Computed values

crystal & symmetry & case & functional & remark & result \\
\hline
4H-carborundum & P6$_{3}$mc, no. 186 & B-B pair ($\mathrm{B_{Si}}$–$\mathrm{B_{C}}$), 4H polytype, charge -1, spin 1/2, on the hexagonal site of Si and the quasi-cubic site of C, about Cs symmetry, nucleus: B with 3 Si at 1.93 to 1.94 Å and 1 B at 2.05 Å, part of the defect and with the most spin & HSE06 & - & e²qQ/h for ¹¹B 2.45 MHz; EFG asymmetry parameter η 0.03; site spin magnetisation (Voronoi-cell integration) 0.371 electrons; s-orbital spin population in the atom's PAW sphere 0.019 electrons; integrated p spin density inside the atomic PAW sphere 0.198 electrons \\
amorphous InGaZnO_x (In/Ga/Zn molar ratio 1/3/6) & - & O atom (bonded to 1 Ga and 2 Zn at 1.88 to 1.96 Å), defect-free, quenched sample 3 & r²SCAN & such values missed their lab check; a learned potential made the glass & NQCC C_Q for ¹⁷O 2.28 MHz; EFG asymmetry parameter η 0.86 \\
α-aluminium oxide & - & As at an interstitial site ($\mathrm{As_{i}}$), charge +3, no free-carrier scattering, averaged over directions & PBEsol (partly with r2SCAN force constants) + T-matrix and Boltzmann transport & the same calculation in r2SCAN missed its lab check on dopants that give free carriers; the defect's scattering is probably a little low & defect density threshold for 10% suppression of κ$_{ph}$ at T = 300 K 1.6e+19 cm^-3; defect density threshold for 50% suppression of κ$_{ph}$ at T = 300 K 2.6e+20 cm^-3 \\
gas-phase CoF(CO) fragmentation yielding CoF and CO & - & - & CCSD(T)//ωB97X-D3(BJ) & not checked against measurements; a ground state's spin is unsure & bond dissociation energy D_0 2.07 eV \\
monoclinic Al$_{7}$BN$_{8}$ & Cm, no. 8 & substitutional C impurity at the Al site ($\mathrm{C_{Al}}$), an ordered alloy, on the 4b site with 4 N neighbours at a mean 1.90 Å & r2SCAN with HSE06 band edges & this method missed its lab check on levels & no-phonon line energy for hole trapping by the defect in charge state -1 3.08 eV; E$_{rel}$ (h⁺ capture at q = -1) 1.66 eV; ⟨ħω⟩ (h⁺ capture, initial q = -1) 39 meV; Huang–Rhys factor S (lower bound, hole capture, q = -1) 42.0; classical barrier height E$_{b}$ for nonradiative h⁺ capture at q = -1 0.31 eV; full width at half maximum of the emission band at 300 K for hole capture at charge -1 0.75 eV \\
L10 PdZn & P4/mmm & r2SCAN structure & PBEsol + Boltzmann transport with a constant mean free path & the same calculation in r2SCAN missed its lab check; the mean Hall coefficient's sign depends on the scattering that is assumed; so anisotropic that a polycrystal's value can lie far from the mean & ordinary Hall coefficient R$_{0}$ at 295 K in a weak field parallel to a (negative for electron-like carriers) -0.404 ×10⁻¹⁰ m³/C; ordinary part of the weak-field Hall coefficient at 295 K for H//c (R$_{H}$ < 0 if electron-like) 0.732 ×10⁻¹⁰ m³/C; direction-averaged initial slope dρ_H/dB of the ordinary Hall resistivity at 295 K (negative if electron-like) -0.025 ×10⁻¹⁰ m³/C \\
amorphous InGaZnO_x (In/Ga/Zn molar ratio 3/2/1) & - & O atom (bonded to 3 In and 1 Ga; 3.01 Å from the defect) at an O vacancy holding one H (charge +1; as H on metal; the missing O was bonded to 2 In and 2 Ga; nearest metals In at 2.0 Å, Ga at 2.3 Å, In at 2.3 Å, Ga at 2.4 Å and In at 2.9 Å) & LAK on r2SCAN geometries & such values missed their lab check; a learned potential made the glass & NQCC C_Q for ¹⁷O 1.71 MHz \\
monoclinic ordered Hf$_{0.5}$Zr$_{0.5}$O$_{2}$ & Pc, no. 7 & H-Y pair ($\mathrm{H_{i}}$–$\mathrm{Y_{Zr}}$), polar orthorhombic phase, Hf and Zr in alternate (001) planes, charge 0 & r²SCAN & such values missed their lab check, which had only other elements & Hf 4f binding energy shift relative to defect-free bulk in the initial-state approximation (single atom 2.9 Å from the defect centre) 0.03 eV; Hf 4f binding energy shift relative to defect-free bulk in the initial-state approximation (single atom 3.1 Å from the defect centre) 0.10 eV; Hf 4f binding energy shift relative to defect-free bulk in the initial-state approximation (single atom 3.2 Å from the defect centre) -0.03 eV \\